{"compound": "initially bare 4H-SiC(11-20), after adsorbing 18.6 H per nm²", "system": "reaction H(g) → H(surface), 1.07 nm² cell", "method": "HSE06//r2SCAN+rVV10", "remark": "r2SCAN+rVV10 missed its lab check on metals; a rebuilt layer, which a real surface needn't reach", "mean reaction energy (from zero up to this coverage) [eV]": -3.28}
{"compound": "initially clean Ge(100)-p(2×2) with buckled dimers after adsorption of 0.8 S atoms per nm²", "system": "reaction H2S(g) → S(surface) + H2(g), 1.28 nm² supercell", "method": "rev-vdW-DF2//r2SCAN+rVV10", "remark": "r2SCAN+rVV10 missed its lab check on metals", "mean reaction energy (from zero up to this coverage) [eV]": -0.64}
{"compound": "O-adsorbed Ir(100) (θ = 10.2 O/nm², initially adsorbate-free surface)", "system": "reaction H2O(g) → O(surface) + H2(g), 1.18 nm² supercell", "method": "RPBE//r2SCAN+rVV10", "remark": "r2SCAN+rVV10 missed its lab check; a rebuilt layer, which a real surface needn't reach", "mean reaction energy (from zero up to this coverage) [eV]": 1.00}
{"compound": "S-adsorbed Rh(111) (θ = 1.3 S/nm², initially adsorbate-free surface)", "system": "reaction S(g) → S(surface), 0.75 nm² supercell", "method": "r2SCAN+rVV10", "remark": "this method missed its lab check; r2SCAN+rVV10's magnetism here may be an artefact", "mean reaction energy (from zero up to this coverage) [eV]": -5.75}
{"compound": "β-Si3N4(10-10) with 4.5 NH2 and 4.5 NH per nm², after adsorbing 4.5 HF per nm²", "system": "reaction HF(g) → HF(surface, split or whole), 1.32 nm² cell", "method": "rev-vdW-DF2//r2SCAN+rVV10", "remark": "not checked against measurements", "mean reaction energy (from zero up to this coverage) [eV]": -1.43, "mean reaction energy (from 3.0 per nm² up to this coverage) [eV]": -1.37}
{"compound": "initially bare tetragonal SrTiO3(001), TiO2-ended, after replacing 5.0 O per nm² by S", "system": "reaction O(surface) + H2S(g) → S(surface) + H2O(g), 1.21 nm² cell", "method": "r2SCAN+rVV10", "remark": "not checked against measurements; a rebuilt layer, which a real surface needn't reach", "mean reaction energy (from zero up to this coverage) [eV]": 0.01, "mean reaction energy (from 2.5 per nm² up to this coverage) [eV]": 0.21}
{"compound": "GaN(10-10), bare before modification, with each of 3.0 N per nm² replaced by 3 Br", "system": "reaction N(surface) + 3/2 Br2(g) → 3 Br(surface) + 1/2 N2(g), 0.99 nm² supercell", "method": "RPBE//r2SCAN+rVV10", "remark": "not checked against measurements; a rebuilt layer, which a real surface needn't reach", "mean reaction energy (from zero up to this coverage) [eV]": -3.33}
{"compound": "diamond(100)-(2×1), with one H on each dimer atom, after replacing 7.9 H per nm² by F", "system": "reaction H(surface) + HF(g) → F(surface) + H2(g), 1.01 nm² supercell", "method": "RPBE//r2SCAN+rVV10", "remark": "r2SCAN+rVV10 missed its lab check on metals", "mean reaction energy (from zero up to this coverage) [eV]": 0.92, "mean reaction energy (from 4.0 per nm² up to this coverage) [eV]": 0.99}
{"compound": "initially bare, fully dehydroxylated (siloxane-bridged) α-quartz SiO2(0001) after loss of 3.5 O/nm² and uptake of 2 Cl per O lost", "system": "reaction O(surface) + 2 HCl(g) → 2 Cl(surface) + H2O(g), 1.44 nm² supercell", "method": "rev-vdW-DF2//r2SCAN+rVV10", "remark": "not checked against measurements; a rebuilt layer, which a real surface needn't reach", "mean reaction energy (from zero up to this coverage) [eV]": -0.51}
{"compound": "initially clean InP(110) after adsorption of 2.7 N atoms per nm²", "system": "reaction NH3(g) → N(surface) + 3/2 H2(g), 1.47 nm² supercell", "method": "rev-vdW-DF2//r2SCAN+rVV10", "remark": "r2SCAN+rVV10 missed its lab check on metals; a rebuilt layer, which a real surface needn't reach", "mean reaction energy (from zero up to this coverage) [eV]": 0.94}
{"compound": "(2×1) O/W(110) surface (1/2 ML O in 3-fold hollows) with an additional 10.6 adsorbed Cl per nm²", "system": "reaction HCl(g) → Cl(surface) + 1/2 H2(g), 1.13 nm² supercell", "method": "r2SCAN+rVV10", "remark": "this method missed its lab check; a rebuilt layer, which a real surface needn't reach", "mean reaction energy (from zero up to this coverage) [eV]": -0.80}
{"compound": "initially bare NbN(100), after replacing 1.3 N per nm² by 3 Cl each", "system": "reaction N(surface) + 3/2 Cl2(g) → 3 Cl(surface) + 1/2 N2(g), 0.78 nm² cell", "method": "rev-vdW-DF2//r2SCAN+rVV10", "remark": "not checked against measurements", "mean reaction energy (from zero up to this coverage) [eV]": -5.24}
{"compound": "N-adsorbed Mo(211) (θ = 2.1 N/nm², initially adsorbate-free surface)", "system": "reaction NH3(g) → N(surface) + 3/2 H2(g), 0.97 nm² supercell", "method": "r2SCAN+rVV10", "remark": "this method missed its lab check; its electronic state is in doubt; r2SCAN+rVV10's magnetism here may be an artefact", "mean reaction energy (from zero up to this coverage) [eV]": -0.65}
{"compound": "initially bare Si0.5Ge0.5(100)-p(2×2) with buckled dimers after adsorption of 9.8 Br per nm²", "system": "reaction 1/2 Br2(g) → Br(surface), 1.23 nm² supercell", "method": "HSE06//r2SCAN+rVV10", "remark": "r2SCAN+rVV10 missed its lab check on metals; a rebuilt layer, which a real surface needn't reach; one random arrangement of the alloy", "mean reaction energy (from zero up to this coverage) [eV]": -1.56, "mean reaction energy (from 8.2 per nm² up to this coverage) [eV]": -1.04}
{"compound": "initially bare MgO(100), after replacing 2.8 O per nm² by S", "system": "reaction O(surface) + 1/2 S2(g) → S(surface) + 1/2 O2(g), 1.41 nm² cell", "method": "rev-vdW-DF2//r2SCAN+rVV10", "remark": "not checked against measurements", "mean reaction energy (from zero up to this coverage) [eV]": 2.09}
{"compound": "fluorinated anatase TiO2(101) (5.2 nm⁻² terminal F, 5.2 nm⁻² bridging F) after O→F exchange of 1.7 O nm⁻², 2 F per O", "system": "reaction O(surface) + 2 HF(g) → 2 F(surface) + H2O(g), 1.16 nm² supercell", "method": "RPBE//r2SCAN+rVV10", "remark": "not checked against measurements; a rebuilt layer, which a real surface needn't reach", "mean reaction energy (from zero up to this coverage) [eV]": -0.71, "mean reaction energy (from 0.9 per nm² up to this coverage) [eV]": -1.08}